First-principles data

With r²SCAN, we obtain for Y$_2$Be$_3$N$_4$ (#69) a formation energy per atom of -1.28 eV/atom. With r2SCAN+D4, we obtain for Te$_3$S$_2$O$_{15}$ (#11) a magnetic moment per atom of 0.00 μB per atom. Calculations on IrSiTe (#43) with r2SCAN+rVV10 yield an atomic volume of 19.3 Å³/atom. Calculations on ordered CuAlSe$_{1.5}$S$_{0.5}$ (#5) with HSE yield a calculated band gap E$_g$ of 2.46 eV. Calculations on lead sulfide (PbS) (#63) with HSE06+D3 yield a formation energy per atom of -0.58 eV/atom. As measured, PbS (Fm-3m) has a formation enthalpy of -23.5 kcal/mol (298 K). With PET-MAD corrected by r2SCAN+rVV10, by classical dynamics, we obtain for Cs$_2$NaTaSe$_4$ (#70) (remark: an upper limit) a log10 of the Na tracer diffusion coefficient (or its upper bound) at 600 K with 2% Na vacancies, from MD with a DFT-corrected potential of -7.07 cm²/s and a log₁₀ of the 600 K Na ionic conductivity σ (Na vacancy fraction 2%, may be an upper limit) of -3.08 log₁₀ of S/cm. With r²SCAN, we obtain for CaAu$_2$AsTe (#156) a theoretical density of 8.29 g cm⁻³, an energy relative to competing phases of 229 meV per atom, an atomization energy per atom of 3.37 eV/atom and a DOS at E$_F$ of 0.45 per eV per atom. With HSE, we obtain for Sr$_6$CuNi$_4$O$_{15}$ (#5) a calculated band gap E$_g$ of 2.19 eV. Calculations on Gd$_3$Si$_6$N$_{11}$ (#100) with an estimate of Ce³⁺'s light (r2SCAN+U ΔSCF and a learned potential's force constants) yield an estimated Ce³⁺ Stokes shift of 0.35 eV and an estimated spectral width of each of the two luminescence bands of trivalent cerium at 300 K of 260 meV. Calculations on the ordered In$_{0.75}$Al$_{0.25}$N (210) surface (#31) with the study of adsorption in HSE06 (starting from r2SCAN's structures) yield an O adsorption energy (HSE06) of 1.73 eV, a S adsorption energy (HSE06) of -0.56 eV and an E$_{ads}$(O) − E$_{ads}$(S) (HSE06) of 2.29 eV. With r²SCAN, we obtain for Lu$_2$NiSb$_2$ (#160) a shear modulus G of 52 GPa and a Young modulus of 130 GPa. Calculations on SrNiGa3 (I4mm) with r²SCAN yield a calculated band gap E$_g$ of 0.00 eV. With r²SCAN, we obtain for the Ba$_2$PdSn (100) surface (#11) (remark: perhaps lowered by a distortion) a surface energy per unit area of 0.58 J/m2. With r²SCAN, we obtain for Li2Mo3S4 (P-1) a shear modulus G of 43 GPa and a Young modulus of 107 GPa. Calculations on Ba$_2$Mg(BO$_3$)$_2$ (#166) with r2SCAN+rVV10 yield a formation energy per atom of -3.08 eV/atom. With HSE, we obtain for Cs$_6$Zn$_2$O$_5$ (#8) a calculated band gap E$_g$ of 3.15 eV.